Computed values

When AlGeSe [P-3m1] (reaction: release_Se) is calculated with the RPA on a reaction (on r²SCAN's orbitals), the reaction energy ΔEr for liberating Se(s) at the RPA level is 1.97 eV per Se atom.
When Al4Ge3SiSe4 [P3m1] is calculated with the RPA on a reaction (on r²SCAN's orbitals), the reaction energy ΔEr for liberating Se(s) at the RPA level is 1.90 eV per Se atom.
We ran the RPA on a reaction (on r²SCAN's orbitals) on MgAl2Se4 [I-4, no. 82] and found that its reaction energy ΔEr for liberating Se(s) at the RPA level is 1.88 eV per Se atom.
We ran the RPA on a reaction (on r²SCAN's orbitals) on γ-indium monoselenide (reaction: release_Se) and found that its reaction energy ΔEr for liberating Se(s) at the RPA level is 1.24 eV per Se atom.
We ran the RPA on a reaction (on r²SCAN's orbitals) on AlSiSe [R-3m, no. 166] (reaction: release_Se) and found that its reaction energy ΔEr for liberating Se(s) at the RPA level is 1.95 eV per Se atom.